Within r2SCAN, GaBe$_2$GeSiN$_5$ (C222$_1$, #20) is found to have a volume of 9.3 Å³/atom. Ti$_3$ZrSi$_4$ (Pmmn, #59) was studied in r2SCAN, where its formation energy equals -0.81 eV/atom. Within r2SCAN, Be$_2$CdSe$_3$(1 0 0) (Fdd2, #43) is found to have an ionization energy of 6.14 eV. Within r2SCAN, Ti2BC (P21/m) is found to have a shear modulus of 162 GPa and a Young's modulus of 385 GPa. BeSiB$_2$P$_4$ (I$\bar{4}$, #82) was studied in r2SCAN, where its calculated least direct gap equals 1.24 eV. Ba$_3$As$_{14}$ (R$\bar{3}$m, #166) was studied in r2SCAN, where its formation energy equals -0.42 eV/atom. Within RPBE, the (110) surface of Li3IrPd4Cd4In4 (P-43m) (remark: relaxed again to a volume 8% larger than its try's) is found to have an adsorption energy of C by RPBE of 3.06 eV. Within r2SCAN+rVV10, PbSO$_4$F$_2$ (P2$_1$/c, #14) is found to have a density of 5.41 g/cm³, an energy above competing phases of 131 meV/atom and a cohesive energy of 3.92 eV/atom. Within r2SCAN+U, Cu$_2$SrO$_4$ (P4/mnc, #128) is found to have a net magnetic moment of 0.00 μB/atom. Na$_6$CaS$_4$O$_{16}$(0 0 1) (C2, #5) was studied in band alignment in G0W0 (on r2SCAN's bands) (remark: from the mean of two faces 0.5 eV apart), where its ionisation energy by G0W0 at the most stable face equals 10.01 eV and its electron affinity by G0W0 equals 0.64 eV. Within r2SCAN, SnAl$_4$InRh$_6$ (Immm, #71) is found to have a net magnetic moment of 0.00 μB/atom. Ge (P2/m) was studied in r2SCAN+rVV10, where its net magnetic moment equals 0.00 μB/atom. Within PBEsol, Ga$_3$CdY$_2$Ge (P$\bar{3}$m1, #164) is found to have a net magnetic moment of 0.00 μB/atom. Within r2SCAN, Mo3Co2Si3 (P63/mcm) is found to have a net magnetic moment of 0.23 μB/atom. Within r2SCAN, Al$_9$Ba$_2$ (R$\bar{3}$c, #167) is found to have a formation energy of -0.17 eV/atom. Hf$_4$Ge$_3$ (I$\bar{4}$3d, #220) was studied in r2SCAN, where its formation energy equals -0.69 eV/atom. defect chalcopyrite Al$_2$CdTe$_4$ (I$\bar{4}$, #82) was studied in r2SCAN+rVV10, where its formation energy equals -0.55 eV/atom. Within r2SCAN+U, ScFeCa$_2$O$_6$ (P2$_1$/c, #14) is found to have a net magnetic moment of 0.00 μB/atom. Within HSE06, HgTiO3 (R-3c) is found to have a net magnetic moment of 0.00 μB/atom. Zr$_{32}$O$_9$N$_{27}$ (R$\bar{3}$m, #166) was studied in r2SCAN, where its shear modulus equals 101 GPa and its Young's modulus equals 242 GPa. A neutral Bi monovacancy (V$_{\mathrm{Bi}}$) in BiLuO$_2$ (R$\bar{3}$m, #166) (Bi-rich growth conditions) was studied in r2SCAN, where its formation energy equals 0.19 eV. Within r2SCAN+U, Ti5IrO12 (I41md) is found to have a net magnetic moment of 0.00 μB/atom. Cu$_3$Zr$_2$(1 1 0) (I4/mmm, #139) was studied in r2SCAN, where its surface energy equals 1.63 J/m2. N-Nb2O5 (C2/m) was studied in HSE06, where its calculated band gap equals 2.91 eV. As measured, Nb2O5 (phase not stated) has a band gap of 3.48 eV.